Simulation summary

decomposition of Ti(C$_6$H$_6$)$_2$* to Ti(C$_6$H$_6$)* + C$_6$H$_6$* on C54-structured TiSi$_2$(111) with Si termination and a precoverage of 13.2 H/nm² (supercell area of 1.82 nm²) was studied in r2SCAN+rVV10//rev-vdW-DF2 (remark: the same calculation in rev-vdW-DF2 missed its lab check on clean surfaces' barriers; the surface itself rearranges; the layer rearranges into a lower form than its reference; the layer has a lower arrangement that the search missed; counts from the reactant's rearranged layer; the search may have missed a lower arrangement of the layer; may include a further rebuilding of the surface; DFT didn't follow the whole path; the saddle is mainly another motion than the bond's breaking), where its forward activation barrier from the adsorbed reactant equals 0.67 eV.
Within rev-vdW-DF2, CH$_3$CH(CH$_3$)NC(CH)NCH(CH$_3$)CH$_3$* → CH$_3$CH(CH$_3$)NC(C)NCH(CH$_3$)CH$_3$* + H* on Co/Si-terminated CoSi$_2$(110) (remark: this method missed its lab check) is found to have a forward activation barrier from the adsorbed reactant of 0.39 eV.